Simulation summary

Calculations on Sc4RuIr3 (space group I4/mmm) with r²SCAN yield a magnitude of the Ru quadrupole coupling constant of 7.24 MHz and a Ru NQR frequency ν_NQR (highest line) of 2.17 MHz.
Calculations on Sc2NbAlB8 (space group P6/mmm) with r²SCAN yield a magnitude of the Nb quadrupole coupling constant of 19.5 MHz, a Nb NQR frequency ν_NQR (highest line) of 3.25 MHz, an electric field gradient V_zz at Al of 0.26 ×10²¹ V/m², a quadrupole asymmetry parameter for aluminum of 0.00, a magnitude of the Al quadrupole coupling constant of 0.918 MHz and an Al NQR frequency ν_NQR (highest line) of 0.275 MHz.
Calculations on CsEuMnO3 (space group Cmcm) with r²SCAN+U yield a magnitude of the Mn quadrupole coupling constant of 70.3 MHz and a Mn NQR frequency ν_NQR (highest line) of 19.6 MHz.
Calculations on Cu(CO)(HSO4) (space group P21/c) with r²SCAN+rVV10 yield a magnitude of the S quadrupole coupling constant of 6.33 MHz and a S NQR frequency ν_NQR (highest line) of 3.25 MHz.
Calculations on K2Na3InCl6 (space group C2/m) with r²SCAN+rVV10 yield a magnitude of the In quadrupole coupling constant of 34.7 MHz and an In NQR frequency ν_NQR (highest line) of 5.71 MHz.
With r²SCAN, we obtain for Cs2Na2ThO4 (space group C2/m) a magnitude of the Na quadrupole coupling constant of 4.35 MHz, a Na NQR frequency ν_NQR (highest line) of 2.31 MHz, an electric field gradient V_zz at Th of 53.2 ×10²¹ V/m², a quadrupole asymmetry parameter for thorium of 0.15, a magnitude of the Th quadrupole coupling constant of 3997 MHz and a Th NQR frequency ν_NQR (highest line) of 1193 MHz.
With r²SCAN+rVV10, we obtain for Cs2MgSiS4 (space group Fddd) a magnitude of the S quadrupole coupling constant of 17.6 MHz and a S NQR frequency ν_NQR (highest line) of 8.88 MHz.
Calculations on CsMnO2 (space group C2/c) with r²SCAN+U yield a magnitude of the Mn quadrupole coupling constant of 99.5 MHz, a Mn NQR frequency ν_NQR (highest line) of 29.5 MHz, an electric field gradient V_zz at O of -1.91 ×10²¹ V/m², a quadrupole asymmetry parameter for oxygen of 0.93, a magnitude of the O quadrupole coupling constant of 1.18 MHz and an O NQR frequency ν_NQR (highest line) of 0.317 MHz.
With r²SCAN, we obtain for Ca3MgCu (space group P21/m) a magnitude of the Cu quadrupole coupling constant of 12.8 MHz and a Cu NQR frequency ν_NQR (highest line) of 6.84 MHz.
Calculations on BaCuAs2 (space group Fmm2) with r²SCAN yield a magnitude of the Cu quadrupole coupling constant of 4.61 MHz and a Cu NQR frequency ν_NQR (highest line) of 2.55 MHz.
With r²SCAN, we obtain for Ba2Mo2N5 (space group C2/m) a magnitude of the Mo quadrupole coupling constant of 7.06 MHz and a Mo NQR frequency ν_NQR (highest line) of 2.07 MHz.
Calculations on CrNi9Ga2 (space group P4/mmm) with r²SCAN yield a magnitude of the Ga quadrupole coupling constant of 0.421 MHz and a Ga NQR frequency ν_NQR (highest line) of 0.210 MHz.
Calculations on BaCa2ZnF8 (space group P-1) with r²SCAN yield a magnitude of the Ca quadrupole coupling constant of 2.26 MHz, a Ca NQR frequency ν_NQR (highest line) of 0.485 MHz, an electric field gradient V_zz at Zn of 11.6 ×10²¹ V/m², a quadrupole asymmetry parameter for zinc of 0.47, a magnitude of the Zn quadrupole coupling constant of 34.3 MHz and a Zn NQR frequency ν_NQR (highest line) of 9.90 MHz.
With r²SCAN, we obtain for Au5ZnIn (space group Cmcm) a magnitude of the In quadrupole coupling constant of 236 MHz and an In NQR frequency ν_NQR (highest line) of 39.0 MHz.
Calculations on LuBiO4 (space group I41/a) with r²SCAN yield a magnitude of the Bi quadrupole coupling constant of 194 MHz, a Bi NQR frequency ν_NQR (highest line) of 32.3 MHz, an electric field gradient V_zz at O of 12.8 ×10²¹ V/m², a quadrupole asymmetry parameter for oxygen of 0.07, a magnitude of the O quadrupole coupling constant of 7.93 MHz and an O NQR frequency ν_NQR (highest line) of 2.38 MHz.
With r²SCAN, we obtain for Na2Cu2ThS4 (space group C2/m) a magnitude of the Cu quadrupole coupling constant of 6.45 MHz, a Cu NQR frequency ν_NQR (highest line) of 3.28 MHz, an electric field gradient V_zz at Th of 10.5 ×10²¹ V/m², a quadrupole asymmetry parameter for thorium of 0.30, a magnitude of the Th quadrupole coupling constant of 786 MHz and a Th NQR frequency ν_NQR (highest line) of 232 MHz.
With r²SCAN, we obtain for Ti5Ga2Sb (space group I4/mcm) a magnitude of the Sb quadrupole coupling constant of 50.0 MHz and a Sb NQR frequency ν_NQR (highest line) of 14.9 MHz.
With r²SCAN+rVV10, we obtain for Rb2CaEuBi2 (space group P-4m2) a magnitude of the Ca quadrupole coupling constant of 1.37 MHz, a Ca NQR frequency ν_NQR (highest line) of 0.293 MHz, an electric field gradient V_zz at Eu of 4.95 ×10²¹ V/m², a quadrupole asymmetry parameter for europium of 0.00, a magnitude of the Eu quadrupole coupling constant of 108 MHz and a Eu NQR frequency ν_NQR (highest line) of 32.4 MHz.
With r²SCAN, we obtain for BiCuS (space group Pnma) a magnitude of the Cu quadrupole coupling constant of 57.4 MHz, a Cu NQR frequency ν_NQR (highest line) of 28.8 MHz, an electric field gradient V_zz at S of 8.93 ×10²¹ V/m², a quadrupole asymmetry parameter for sulfur of 0.13, a magnitude of the S quadrupole coupling constant of 15.0 MHz and a S NQR frequency ν_NQR (highest line) of 7.52 MHz.
Calculations on C21H15BrOS (space group P-1) with r²SCAN+rVV10 yield a magnitude of the S quadrupole coupling constant of 45.4 MHz, a S NQR frequency ν_NQR (highest line) of 24.2 MHz, an electric field gradient V_zz at Br of 72.2 ×10²¹ V/m², a quadrupole asymmetry parameter for bromine of 0.09, a magnitude of the Br quadrupole coupling constant of 539 MHz and a Br NQR frequency ν_NQR (highest line) of 270 MHz.
With r²SCAN+rVV10, we obtain for Cs2CuVSe4 (space group Fddd) a magnitude of the Cu quadrupole coupling constant of 5.83 MHz, a Cu NQR frequency ν_NQR (highest line) of 3.04 MHz, an electric field gradient V_zz at V of 0.62 ×10²¹ V/m², a quadrupole asymmetry parameter for vanadium of 0.70, a magnitude of the V quadrupole coupling constant of 0.777 MHz and a V NQR frequency ν_NQR (highest line) of 0.158 MHz.
Calculations on Cd2OS (space group Cmc21) with r²SCAN yield a magnitude of the S quadrupole coupling constant of 5.27 MHz and a S NQR frequency ν_NQR (highest line) of 2.71 MHz.
Calculations on LaScCu3 (space group Cmcm) with r²SCAN yield a magnitude of the Sc quadrupole coupling constant of 6.99 MHz and a Sc NQR frequency ν_NQR (highest line) of 1.49 MHz.
Calculations on InSbTe2 (space group R3m) with r²SCAN+rVV10 yield a magnitude of the Sb quadrupole coupling constant of 5.55 MHz and a Sb NQR frequency ν_NQR (highest line) of 1.67 MHz.